Calculated properties

Formula & Space group & Case & Method & Remark & Binding-energy shift of the P 2p photoemission peak from its position in the defect-free material [eV] \\
\hline
zinc-blende gallium phosphide & F$\bar{4}$3m, cubic & substitutional Mo on the Ga site (Mo$_{Ga}$), charge -1, atom: P with 1 Mo at 2.34 Å and 3 Ga at 2.36 Å, 2.3 Å from the defect & PBEsol ΔSCF on r2SCAN geometries & such values missed their lab check, which had only other elements; one k-point can split like atoms by about 0.3 eV & -0.51 \\